Formula; Symmetry; Case; Functional; Remark; Result
TiNi3Al2; P-3m1; (11-20) surface, 4.1 Å film; PBE; doubtful: it includes the strain energy of another functional's geometry; specific surface energy 1.9 J m-2
CdCl₂; P4̄m2, no. 115; 2D sheet, 2 layers; r2SCAN+D3(BJ); -; hole effective mass (harmonic mean over directions) 1.424 m₀
Hf₅ZrN₆; P6̄2m, no. 189; -; PBE; -; formation energy -1.6 eV per atom
TiSiGe (001) surface; P2/c, no. 13; 12.0 Å film; PBE; -; N(E) within ~0.2 eV of EF 0.565 states/eV per atom
Cs3Sn2PbBr9; P-3m1; -; PBEsol; -; average volume per atom 39 Å3/atom
HfTiO4; P21/m; (010) surface, 5.8 Å film; optB88-vdW; -; ionization potential (IP) 7.8 eV
SrAg₂Si₂; I4/mmm, no. 139; -; PBE; -; N(E) within ~0.4 eV of EF 0.311 states/eV per atom
Al₄N₂SbP; Pm, no. 6; -; r2SCAN; -; calculated Eg 0.0 eV